Calculated properties

uncovered (110) face of molybdenum, band of the antisymmetric deformation of CH3 bonded to N (the lower in wavenumber of 2 such; 2 modes per cell) at the reacting site before the step NMe2* + H* → HNMe2 (earlier: HNMe2 dissociates at a bond to H), computational cell 1.1 nm² in area / rev-vdW-DF2 (remark: such values missed their lab check in r2SCAN+rVV10) / intensity-weighted ⟨ν̃_harm⟩: 1339 cm-1
low-cristobalite SiO$_{2}$(101) carrying 4.9 single (Q³) SiOH groups per 100 Å², reaction Sn-O-H* + ZrCl4 → Sn-O-ZrCl3* + HCl (next cycle's ligand exchange; following O-H* + SnCl4 → O-SnCl3* + HCl and then O-SnCl3* + H2O → O-SnCl2(OH)* + HCl and then O-SnCl2(OH)* + H2O → O-SnCl(OH)2* + HCl and then O-SnCl(OH)2* + H2O → O-Sn(OH)3* + HCl; the grafted Sn is bonded to one O and one OH of the surface), simulation box cross-sectional area: 1.63 nm2 / transition-state theory on rev-vdW-DF2//r2SCAN+rVV10 (remark: r2SCAN+rVV10 missed its lab check on barriers; a lower path may exist; the products lie above the transition state; the starting surface has a lower form) / base-10 logarithm of the forward reaction rate constant (s⁻¹) from the adsorbed complex at 100 °C: 1.5 / base-10 logarithm of the forward reaction rate constant (s⁻¹) from the adsorbed complex at 200 °C: 4.0 / base-10 logarithm of the forward reaction rate constant (s⁻¹) from the adsorbed complex at 300 °C: 5.7 / base-10 logarithm of the forward reaction rate constant (s⁻¹) from the adsorbed complex at 400 °C: 6.8
Ag (space group Fm-3m), interstitial C next to a vacancy of Ag / RPBE + defect scattering theory / Δρ$_{0}$/c in the dilute limit: 10.5 μΩ cm per at.%
the gas-phase ligand exchange Sn(N(CH3)2)4 + Zn(C2H5)2 → Sn(N(CH3)2)3(C2H5) + Zn(N(CH3)2)(C2H5) / ωB97X-D3(BJ) / length of the newly formed Sn–C bond in the first product: 2.13 angstrom / Mayer bond order between the newly bonded Sn and C atoms in the first product: 1.03 / Sn Hirshfeld charge (first product): 0.62 e / length of the new zinc–nitrogen bond in the second reaction product: 1.82 angstrom / Mayer bond order of the new Zn-N bond in the second product: 0.98 / Zn Hirshfeld charge (product 2): 0.50 e
monoclinic hafnium oxide (space group P2$_{1}$/c, No. 14), Ba$_\text{Hf}$–Ta$_\text{Hf}$, total magnetic moment 1 μB for q = +2 and 0 μB for q = +1 / DD-r2SCAN (remark: such values missed their lab check) / vertical emission energy for radiative electron capture at charge state +2: 4.03 eV
near-interface V_C at SiO$_{2}$/4H-SiC(1-100), 4H-SiC region, 3.8 Å from interface no. 2, 4 Si in the site's first coordination shell / HSE06 (remark: one site in one model; this method missed its lab check) / E(-1/-2) − E$_{V}$ in terms of the 4H-SiC valence band edge: 2.72 eV / thermodynamic charge-transition level ε(-1/-2) below the conduction-band minimum of 4H-SiC: 0.42 eV / (-1/-2) charge transition level above the VBM of amorphous SiO$_{2}$: 5.21 eV / trap depth below the conduction band of amorphous SiO$_{2}$, -1/-2 transition: 2.26 eV
In-Ga-Zn oxide (amorphous, 1:4:1 metal atomic ratio), Ga atom (bonded to 4 O; 3.74 Å from the defect) at an O vacancy holding one H (charge +1; as H on metal; the missing O was bonded to 2 Ga and 1 Zn; nearest metals Ga at 1.9 Å, Ga at 1.9 Å, Zn at 2.3 Å, Zn at 3.6 Å and Zn at 3.7 Å) / r2SCAN (remark: not checked against measurements; a learned potential made the glass; without the cell's charged background, about 0.2 eV higher per unit of positive charge; with the core hole its sign may differ) / Ga 1s binding energy shift in the initial-state approximation, relative to the Ga mean in the pristine film: 0.42 eV / defect-induced initial-state shift in the Ga 1s binding energy of the same atom: 0.10 eV
In-Ga-Zn oxide (amorphous, 3:1:1 metal atomic ratio), O atom (bonded to 2 In and 2 Zn; 2.97 Å from the defect) at an O vacancy holding one H (charge +1; as H on metal; the missing O was bonded to 3 In and 1 Zn; nearest metals In at 2.1 Å, In at 2.2 Å, Zn at 2.6 Å, In at 2.7 Å and Zn at 2.9 Å) / r2SCAN (remark: not checked against measurements; a learned potential made the glass; without the cell's charged background, about 0.2 eV higher per unit of positive charge; with the core hole its sign may differ) / O 1s binding energy shift in the initial-state approximation, relative to the O mean in the pristine film: 0.05 eV / defect-induced initial-state shift in the O 1s binding energy of the same atom: 0.14 eV
solid Fe(tmeda)(hfac)2, molecular solid, space group: C2/c, formula units per primitive cell: 2 / PBE0-D4//rev-vdW-DF2 (remark: the same calculation in rev-vdW-DF2 missed its lab check on differences between like compounds) / ΔH$_{sub}$(298 K): 97.9 kJ/mol
HfO$_{2}$/SiO$_{2}$ gate stack on Si(110), O atom (bonded to 1 Si at 1.62 Å and 1 Hf at 2.06 Å with an angle of 137°; 2.1 Å from the defect's centre; 0.3 Å into the amorphous HfO2 from the SiO2/HfO2 interface nearest the channel's upper face) at an O vacancy (charge +2; 0.9 Å into the amorphous HfO2 from the SiO2/HfO2 interface nearest the channel's upper face) in a stack / PBEsol ΔSCF on HSE06 geometries (remark: atoms' shifts narrowly missed their lab check; one small model of the interface; includes a wider rearrangement of the stack; a final state kept from drawing electrons into an empty level) / E$_{B}$(O 1s, with defect) − E$_{B}$(O 1s, same atom without defect): 0.00 eV / initial-state O 1s binding energy shift relative to the same atom in the defect-free structure: 0.09 eV / core-hole screening contribution to the O 1s shift with respect to the same atom in the absence of the defect: -0.09 eV
gaseous W(CO)5(SMe2)⁺, doublet, cation of: pentacarbonyl(dimethyl sulfide)tungsten / ωB97X-D3(BJ) / maximum Hirshfeld spin population on a single CO ligand: 0.13 / Hirshfeld spin population on the dimethyl sulfide ligand: 0.09
hydroxyl-covered β-Ga$_{2}$O$_{3}$(010) slab with 5.8 terminal and 5.8 bridging OH per nm² of surface, C atom (in C2H6Al; bonded to 3 H and Al; C-Al 2.00 Å) of the adsorbed product of the step O-H* + AlMe3 → O-AlMe2* + CH4, coverage = 0.73/nm2 / HSE06 ΔSCF on r2SCAN+rVV10 geometries (remark: not checked against measurements; the product may have lower forms) / C 1s core-level shift (CLS) referenced to C coordinated by 3 H and Al in the free AlMe3 molecule: -1.78 eV
bare Si0.5Ge0.5(100), with buckled dimers (p(2×2)), C atom (in CH3; bonded to 3 H, and to Si of the surface) of reacted Pt(MeCp)Me3 (split into C8H13Pt (on Ge and Si) and CH3 (on Si)), coverage 0.82 per nm² / HSE06 ΔSCF on r2SCAN+rVV10 geometries (remark: not checked against measurements; one random arrangement of the alloy; other products may be lower) / core-level C 1s binding-energy shift (relative to C bonded to 3 H and Pt in gaseous Pt(MeCp)Me3): -0.47 eV
transfer of one O atom from adsorbed CH$_{3}$C(O)$_{2}$CHC(CH$_{3}$)O to the Ir(100) surface to leave adsorbed acetylacetonate, acac: acetylacetonate / rev-vdW-DF2 / C-O separation at the saddle point for the dissociating bond: 1.93 angstrom / magnitude of the TS imaginary frequency with the slab atoms held fixed: 202 cm-1 / net adsorbate charge at the transition state from Bader analysis: -1.36 e / ZPE(TS) − ZPE(reactant state): -0.04 eV
In-Ga-Zn oxide (amorphous, 2:1:2 metal atomic ratio), In atom (bonded to 5 O at 2.08 to 2.25 Å), quenched sample no. 6, free of defects / r2SCAN (remark: such values missed their lab check, which had only other elements; a learned potential made the glass) / ¹¹⁵In quadrupolar coupling constant C_Q: 124 MHz / asymmetry parameter of the nuclear quadrupole interaction: 0.52
cleavage of the Al–N bond by HCl in water for the AlCl₂(H₂O)-NHAl(OH)₂(H₂O) cluster model of AlN, with 3 extra waters treated explicitly, 1 mol L⁻¹ preassembled etchant, metal first coordinates the incoming group / ωB97M-V/C-PCM//B3LYP-D4 (remark: this method missed its lab check; a structure keeps a stray imaginary mode; the metal has fewer neighbors than in many solids, so may react far more easily than its film; the metal may hold too few waters; ωB97M-V's barriers on metals are below measured ones; forms with a further bridge, which can be much lower, were left out) / ΔG‡(25 °C, largest rise from reactants or any earlier minimum): 74.0 kJ/mol / lg(k/s⁻¹) per bond from Eyring theory at 25 °C and c(preassociated etchant) = 1 mol/L: -0.2
aluminum arsenide (space group F-43m, No. 216), recoil event initiated on the arsenic sublattice, T = 0 K, 144 atoms, CN = 4 (Al), initial velocity along [1 0.08 0.09], 55° off the PKA→bonded neighbor vector, impact parameter b = 1.5 Å to Al 4.5 Å ahead / r2SCAN molecular dynamics (remark: not checked against measurements) / displacement threshold energy E$_{d}$ for creating a stable defect of any kind: 13.7 eV / threshold displacement energy for Frenkel pair formation (not necessarily involving the struck atom): 13.7 eV
single adsorbed manganese atom on bare (0001)-oriented theta-TaN terminated by its tantalum plane, without surface reaction / RPBE (remark: the same calculation in r2SCAN+rVV10 missed its lab check) / binding energy relative to the free atom (positive = bound): 3.02 eV
aqueous species RuBr(H$_{2}$O)$_{5}$⁺, oct., spin mult. 1 / B3LYP-D4/C-PCM with no outer waters / length of the Ru–Br bond: 2.550 angstrom / length of the shortest Ru–OH₂ bond: 2.140 angstrom / max. ruthenium–water bond length r(Ru–O$_{w}$): 2.172 angstrom
the aqueous cleavage of the Si-H bond of SiH-H on an edge of a ten-atom cage cut from silicon and capped with H, as on a (100) face (a cluster model of silicon) by NH2O⁻, 3 further explicit waters, etchant at 1 mol/L, associative path / ωB97M-V/C-PCM//B3LYP-D4 (remark: this method missed its lab check; the change with temperature is unreliable) / per-bond log10 TST rate (rate in s⁻¹) for 1 M etchant at T = 80 °C: 1.5
wurtzite Al$_{0.67}$Sc$_{0.33}$N(0001) capacitor with short-circuited W(110) electrodes, 8 cation planes thick, ordered alloy with zigzag chains of the rarer cation, bcc W strained to fit the film, abrupt single-domain model, with 1/3 N added for each outermost cation at its top interface, polarized toward the top interface / PBEsol on r2SCAN+rVV10 geometries (remark: not checked against measurements) / change in the top electron barrier on going from the stoichiometric to the off-stoichiometric interface: 0.09 eV
formation of RuH(CH₃O)Cl₂(CO)₂ from RuCl₂(CO)₂ and CH₃OH by gas-phase oxidative addition / transition-state theory with Eckart tunneling on ωB97M-V//ωB97X-D3(BJ) (remark: this method missed its lab check on rates; may be far slower at low pressure; the pair may be trapped as a complex) / log10 k$_{HPL}$ at 100 °C (k in cm³/molecule/s): -32.4 / log10 k$_{HPL}$ at 200 °C (k in cm³/molecule/s): -28.6 / log10 k$_{HPL}$ at 300 °C (k in cm³/molecule/s): -26.1 / log10 k$_{HPL}$ at 400 °C (k in cm³/molecule/s): -24.2
aqueous species Fe(C$_{5}$H$_{7}$O$_{2}$)$_{2}$(H$_{2}$O)$_{2}$⁺, octahedral, sextet, ligand bound by 4 carbonyl O; ligand, in any protonation state: acetylacetonate / ωB97M-V/SMD//B3LYP-D4 with no outer waters / IAO partial charge of Fe: 1.90 e / mean intrinsic atomic orbital charge per acetylacetonate ligand: -0.56 e / mean q$_{IAO}$ per H₂O ligand: 0.11 e / highest IAO charge on any H atom: 0.441 e / Fe spin population: 4.31
reaction Ru(Me-amd)2(CO)2* → Ru(Me-amd)(CO)2* + Me-amd* on Ru(10-15) precovered with 17.7 Si per nm², 1.69 nm² cell, Me-amd: N,N'-dimethylacetamidinate / optB88-vdW//rev-vdW-DF2 (remark: the same calculation in rev-vdW-DF2 missed its lab check on clean surfaces' barriers; the surface itself rearranges; the layer rearranges into a lower form than its reference; the layer is metastable; DFT didn't follow the whole path) / reverse activation barrier from the separately adsorbed products: 2.98 eV
HZO (space group P-1, No. 2), Co$_\text{Hf}$, ordered alloy / HSE06 (remark: this method missed its lab check on levels) / FWHM at 300 K of the luminescence from electron capture by a centre of charge -1: 0.68 eV
polar orthorhombic (Pca21) Hf0.5Zr0.5O2 with Sc on 12.5% of the cation sites and compensating vacancies on 3.12% of the O sites, (001) film at -2% biaxial strain, one quasi-random Hf14Zr14Sc4O62 cell, uniform polarization reversal through the tetragonal structure / HSE06 on r2SCAN+rVV10 geometries (remark: the polar phase is strongly distorted) / theoretical energy band gap (at the transition state): 5.4 eV
gaseous SnCl3(OSiH3), name: trichloro(siloxo)tin / binary-encounter-Bethe (BEB) theory on Hartree-Fock orbitals with an ωB97M-V threshold (remark: this method missed its lab check) / peak total electron-impact ionisation cross-section: 16.6 Å²
GaP (space group F-43m) doped with 7.7×10²⁰ cm⁻³ C occupying 3.12% of the P sublattice, neutral dopants in a periodic supercell, undoped r2SCAN lattice parameters, without SOC / r2SCAN (remark: not checked against measurements) / Fermi level depth below the valence band maximum (undoped host, rigid-band approximation, same hole concentration): 0.216 eV / density of states at the Fermi energy for a rigid-band model of the pristine host with equal hole density: 5.5e+21 per eV per cm³
CuSbP$_{2}$Se$_{6}$ (monolayer, CuInP$_{2}$S$_{6}$-type), polarization up, relaxed from polar initial positions / LDA (remark: not checked against measurements; another form is lower than the polar one) / lattice constant a: 6.388 angstrom / thickness d (outermost atomic plane to outermost atomic plane): 3.45 angstrom / P_2D (out of plane, positive upward): 3.22 pC/m / electrostatic potential offset of the upper vacuum from the lower vacuum: 0.363 V
sapphire (alumina), N$_\text{O}$–Zr$_\text{Al}$, charge +1, spin 1/2, about C1 symmetry, nucleus: O with 3 Al at 1.85 to 2.01 Å and 1 Zr at 1.97 Å, 4.07 Å from the atom with the most spin / DD-PBE0 on HSE06 geometries / ¹⁷O isotropic hyperfine coupling constant: -4.97 MHz / anisotropic ¹⁷O hyperfine coupling constant b (A∥ = a + 2b): -2.73 MHz / ¹⁷O quadrupole coupling constant: 2.38 MHz / ∫(ρ↑ − ρ↓) dV over the atom's Voronoi cell: 0.014 electrons
thermal Co(EtCp)2 + O$_{2}$ ALD process for Co on the Co(0001) surface, doses: 10 Pa for 2 s then 100 Pa for 10 s, with 5 s purges / a mean-field microkinetic model on r2SCAN+rVV10//rev-vdW-DF2 (worse than guessing on published processes) (remark: this model missed its lab check; the growth of metal is probably false, as such processes give oxides; the model has no sink for the precursor's carbon, so any that stays limits growth; saturation is unsure, as dense layers rebuild the surface) / T$_{low}$ of the atomic layer deposition window, scanned from 50 to 400 °C: 375 °C
wurtzite Al$_{0.67}$Sc$_{0.33}$N(0001) capacitor with short-circuited Mo(110) electrodes, 8 cation planes thick, ordered alloy with zigzag chains of the rarer cation, bcc Mo strained to fit the film, abrupt single-domain model, with 1/3 N removed and 1/3 O added for each outermost cation at its top interface, polarized toward the top interface, planes counted from the interface that the polarization points away from / r2SCAN+rVV10 (remark: not checked against measurements) / cation ⟨q$_{Bader}$⟩ in cation layer 1: 2.18 e / cation ⟨q$_{Bader}$⟩ in cation layer 2: 2.23 e / cation ⟨q$_{Bader}$⟩ in cation layer 3: 2.23 e / cation ⟨q$_{Bader}$⟩ in cation layer 4: 2.23 e / cation ⟨q$_{Bader}$⟩ in cation layer 5: 2.23 e / cation ⟨q$_{Bader}$⟩ in cation layer 6: 2.23 e